formula, symmetry, method, remark, energy of mixing from HfTiO4 and HfSiO4 in the P21/m structure [meV/atom]
Hf2TiSiO8, Pm, r2SCAN, doubtful: it includes the strain energy of another functional's geometry, 53.73